First-principles data

According to hybrid DFT (HSE06), SiSe2 [I-42d] (+3.6% biaxial strain in the (001) plane) has a computed energy gap of 3.50 eV. When unstrained SiSe2 (phase not stated) is measured, the band gap is 2.4 eV.